With HSE06, we obtain for SrAgAs (P$\bar{6}$m2) a calculated band gap of 0.00 eV.

With r²SCAN, we obtain for CaLaPdAu (F-43m) a formation energy of -0.80 eV per atom.

Calculations on ZnSiO$_3$ (Amm2) with MACE-MPA-0 (machine-learned potential) (remark: without LO-TO splitting) yield a highest zone-center phonon of 946 cm⁻¹.

With SevenNet-0+D3(BJ) (machine-learned potential), we obtain for B$_5$P$_3$Sb$_2$ (R3m) (biaxially strained by +2% in the (0001) plane) a volume of 14.3 Å³ per atom.

With r2SCAN+D3(BJ), we obtain for MgAgS$_2$O$_6$ (C2/m) a formation energy of -1.48 eV per atom.

With vdW-DF3-opt2, we obtain for Na$_2$CsNbO$_4$ (I$\bar{4}$2m) (biaxially strained by -2% in the (001) plane) (remark: without LO-TO splitting) a highest zone-center phonon of 796 cm⁻¹.

With PBEsol+D3(BJ), we obtain for AgCuAl$_2$Se$_4$ (I$\bar{4}$2m) a volume of 22.0 Å³ per atom.

Calculations on SbNO (Cc) with r²SCAN yield a static dielectric constant of 7.3.

With r2SCAN+SOC, we obtain for MoNbCSn (P$\bar{3}$m1) a density of states within about 0.2 eV of the Fermi level of 0.547 states/eV per atom.

With PET-MAD-S 1.6 (machine-learned potential), we obtain for GaAl$_3$BAs$_5$ (R3m) (biaxially strained by +0.75% in the (0001) plane) (remark: without LO-TO splitting) a highest zone-center phonon of 616 cm⁻¹.

Calculations on K2Na2MgZn3P4 (Fmm2) (+2% uniaxial strain along [100]) with PBEsol yield a lowest optical phonon at the zone centre (negative if imaginary) of 94.56 cm⁻¹.

Calculations on Cs2CaH4 (I4/mmm) with PBEsol yield a calculated band gap of 2.77 eV.